the reaction GeFBr(g) + e⁻ → GeF⁻(g) + Br(g) was studied in CCSD(T)//ωB97X-D3(BJ) (remark: not checked against measurements), where its thermodynamic threshold energy at 0 K equals 2.59 eV.
the Ni⁺ + Br + 2e⁻ channel of gas-phase NiBr electron ionization was studied in r²SCAN-D4//ωB97X-D3(BJ) (remark: not checked against measurements; includes a large, rough spin-orbit shift), where its thermodynamic threshold energy at 0 K equals 11.61 eV.
the gas-phase dissociative ionization e⁻ + Te(NMe2)2 → Te(NMe2) + NMe2⁺ + 2 e⁻ was studied in CCSD(T)//ωB97X-D3(BJ) (remark: not checked against measurements; a ground state's spin is unsure; the ion is taken intact, though it has a lower isomer), where its thermodynamic threshold energy at 0 K equals 10.79 eV.
Within r²SCAN-D4//ωB97X-D3(BJ), the gas-phase dissociative electron attachment e⁻ + ZrCl3(NCO) → ZrCl3⁻ + NCO (remark: not checked against measurements; a ground state's spin is unsure) is found to have a thermodynamic threshold energy at 0 K of 3.68 eV.
Within B2GP-PLYP-D3(BJ)//ωB97X-D3(BJ), the gas-phase dissociative electron attachment e⁻ + CrMe2 → CrMe⁻ + CH3 (remark: not checked against measurements; spin-contaminated) is found to have a thermodynamic threshold energy at 0 K of 1.51 eV.
the gas-phase dissociative electron attachment e⁻ + Cu(PF3) → Cu⁻ + PF3 was studied in ωB97M-V//ωB97X-D3(BJ) (remark: not checked against measurements), where its thermodynamic threshold energy at 0 K equals -0.84 eV.
the gas-phase dissociative electron attachment e⁻ + SnMe2(NH2)2 → SnMe(NH2)2⁻ + CH3 was studied in B2GP-PLYP-D3(BJ)//ωB97X-D3(BJ) (remark: not checked against measurements), where its thermodynamic threshold energy at 0 K equals 0.96 eV.
Within CCSD(T)//ωB97X-D3(BJ), the gas-phase dissociative electron attachment e⁻ + CF3COMe → CF3CO + CH3⁻ (parent molecule: 1,1,1-trifluoroacetone) (remark: not checked against measurements) is found to have a thermodynamic threshold energy at 0 K of 3.74 eV.